DFT results

According to r2SCAN ΔSCF, an As–Ga defect pair ($\mathrm{As_{N}}$–$\mathrm{Ga_{i}}$) in hexagonal gallium mononitride (charge +3, atom: Ga with 3 N at 1.96 to 1.98 Å, 6 Ga at 2.45 to 2.62 Å and 1 As at 2.46 Å, part of the defect) (remark: such values missed their lab check, which had only other elements) has a core-level Ga 2p binding-energy shift (relative to the perfect crystal) of 2.57 eV, an initial-state part of the Ga 2p shift (relative to the perfect crystal) of 3.00 eV and a final-state (screening) part of the Ga 2p shift (relative to the perfect crystal) of -0.43 eV. According to HSE06 ΔSCF on r2SCAN geometries, a Ga atom (neighbours O at 1.84, 1.86, 1.97 and 2.06 Å; H at 1.66 Å; nearest metal In at 3.20 Å; 1.66 Å from the defect) at an O vacancy holding one H (charge -1; as H on metal; the missing O was bonded to 1 In, 2 Ga and 1 Zn; nearest metals Ga at 1.8 Å, In at 2.0 Å, In at 2.2 Å, Zn at 2.5 Å and In at 3.2 Å) in amorphous In-Ga-Zn oxide (In:Ga:Zn = 1:2:1) (remark: not checked against measurements; a learned potential made the glass; the structure isn't a minimum in HSE06; metals trap two of the electrons, and in HSE06 such forms are almost never as stable as charge +1; without the cell's charged background, about 0.2 eV higher per unit of positive charge) has a core-level Ga 2p binding-energy shift (relative to its element's mean in the defect-free film) of -0.39 eV.